formula & functional & remark & result \\
\hline
single adatom of F on a one-layer-thick MoSe₂ sheet & r²SCAN+rVV10 & the program warned about an electronic state & distance to the nearest Se atom (at the easiest hop's saddle) 2.46 Å; height above the clean surface's outermost atom (at the easiest hop's saddle) 1.68 Å; Bader charge (at the easiest hop's saddle) -0.67 e; magnitude of its Hirshfeld spin moment (at the easiest hop's saddle) 0.12 μB \\
isolated Cl adatom on a 1T-PtSe₂ monolayer & r²SCAN+rVV10 & - & distance to the nearest Se atom (at its lowest site) 2.40 Å; height above the clean surface's outermost atom (at its lowest site) 2.11 Å; Bader charge (at its lowest site) -0.40 e; magnitude of its Hirshfeld spin moment (at its lowest site) 0.26 μB \\